DFT results

At the ωB97X-D3(BJ) level, gaseous Cr(CO)5(CNMe)⁺ (doublet, cation of: pentacarbonyl(methyl isocyanide)chromium) shows a Hirshfeld charge of the chromium atom of 0.28 e, a lowest net charge of one carbonyl ligand from Hirshfeld population analysis of 0.08 e, a maximum Hirshfeld partial charge among the CO ligands of 0.11 e, a Hirshfeld charge on the methyl isocyanide ligand of 0.29 e, a Hirshfeld atomic spin population of chromium of 0.86 and a lowest spin population on any one carbonyl ligand from Hirshfeld analysis of 0.01.
At the HSE06 (partly with r2SCAN force constants) + T-matrix and Boltzmann transport level, the O vacancy in monoclinic ZrO2 (P21/c, #14) (threefold O site, charge +2, no free-carrier scattering, 1e20 defects/cm³, axes a < b < c) (remark: the same calculation in r2SCAN missed its lab check on dopants that give free carriers; the defect's scattering is probably a little low; the host's anharmonic force constants fit less well than usual; a lower structure may have been missed; this charge state may not be the stable one) shows a κph (∥ b, T = 300 K) of 9.66 W/m·K.
According to LAK on r2SCAN geometries, an O atom (bonded to 2 Ga and 2 Zn; 3.96 Å from the defect) at interstitial H (charge +1; as a hydroxyl; nearest metals In at 2.5 Å, Zn at 2.5 Å, Zn at 2.8 Å, In at 2.9 Å and In at 3.0 Å) in amorphous mixed oxide of indium, gallium and zinc in the atomic proportions 3:2:1 (remark: such values missed their lab check; a learned potential made the glass) has a ¹⁷O NMR quadrupolar coupling parameter C_Q of 3.05 MHz.
At the PBEsol on HSE06 geometries level, a C-for-B substitution neighboring a C-for-B substitution (C_B–C_B) in BN (F-43m, #216) (charge +1, spin 1/2, about Cs symmetry, nucleus: C with 3 N at 1.45 Å, part of the defect and with the most spin) shows a carbon-13 contact hyperfine coupling of 147 MHz, an axial component b of the carbon-13 hyperfine tensor (A∥ = a + 2b) of 66.9 MHz and a N↑ − N↓ in the atom's Voronoi cell of 0.518 electrons.
According to DD-r2SCAN, a Cl-for-O substitution (Cl_O) in sapphire (Al2O3) (net spin 1 μB at charge 0 and 0 μB at charge -1) (remark: one charge is never the lowest (negative U)) has a (0/-) acceptor level above the valence band of 8.58 eV and a (0/-) acceptor level below the conduction band of 1.57 eV.
At the r2SCAN-D4//ωB97X-D3(BJ) level, the gas-phase reaction MoCl4 + H2O2 → Mo(OOH)Cl3 + HCl (remark: the same calculation in ωB97M-V missed its lab check on activation energies; the saddle lies below the separated products) shows an enthalpic barrier at 298 K from infinitely separated reactants along the triplet reaction path of -13.9 kJ/mol.
In experiments on Si (Fd-3m), the defect level above the valence band is 0.6 eV (for Zn, double acceptor, substitutional, sensitizing center, hole ionization energy) and the defect level below the conduction band is 0.55 eV (for Zn, double acceptor, -/2-). At the r2SCAN with HSE06 band edges level, substitutional Zn (Zn_Si) in diamond cubic Si (Fd-3m, #227) (remark: a charge may not be stable) shows a (-/2-) double acceptor level above the valence band of 0.65 eV and a (-/2-) double acceptor level below the conduction band of 0.49 eV.
According to r2SCAN, a Cd-for-Ti substitution (Cd_Ti) in TiSi2 (Fddd, #70) has a net Bader charge of cadmium of 0.13 e, an atomic magnetic moment of cadmium of 0 μB, a minimum Cd-Si distance of 2.69 angstrom and a minimum Cd-Ti distance of 3.20 angstrom.
At the PBEsol on r2SCAN geometries level, the recoil ejection of NH3 from the surface of (100)-oriented TiN with 8.4 × 10¹⁴ hydrogen atoms/cm² added to its bare surface (kick along the outward normal to the group NH3 as a whole, which has 1 N-Ti bond to the surface and whose N lies 0.65 Å below the highest atom, 0.71 nm² cell at 0 K) (remark: not checked against measurements) shows an unrelaxed removal energy of neutral NH3 (all atoms fixed) of 1.59 eV.
At the r2SCAN-D4/SMD//B3LYP-D4 level, the breaking of the silicon–silicon bond in Si(OH)3-Si(SiH3)(GeH3)2 (a molecular model of SiGe) by the HF2⁻ ion in water (3 further explicit waters, etchant at 1 mol/L, associative path) (remark: this method missed its lab check) shows a reactant-complex free energy at 25 °C, referenced to the free reactants of -2.3 kJ/mol, a free energy of the Si–F bond-forming transition state TS1 relative to the isolated reactants at 25 °C of 49.9 kJ/mol, a ΔG of the first intermediate (adduct) vs. separated reactants at 25 °C of 23.7 kJ/mol, a Gibbs free energy of TS2 (Si–Si bond cleavage) relative to the separated reactants at 25 °C of 30.0 kJ/mol, a relative free energy of the bond-cleaved second intermediate bearing a new group on its center (25 °C, sum of isolated reactants set to zero) of -6.8 kJ/mol and a G(TS3, H transfer) − G(isolated reactants) at 25 °C of -5.3 kJ/mol.
According to ωB97M-V/C-PCM//B3LYP-D4, the aqueous cleavage of the Ge-O bond of Ge(OH)3-OGe(OH)3 (a cluster model of GeO2) by HF (2 further explicit waters, etchant at 1 mol/L, associative path) (remark: this method missed its lab check; the vibrations don't confirm a saddle) has a ΔG(TS3, Ge–O cleavage) vs. separated reactants at 25 °C of 19.0 kJ/mol.
According to PBE0-D3(BJ)//ωB97X-D3(BJ), the gas-phase dissociative ionization e⁻ + Co(EtCp)(OH) → Co(OH)⁺ + EtCp + 2 e⁻ (remark: not checked against measurements) has a thermochemical reaction threshold ΔE(0 K) of 11.38 eV.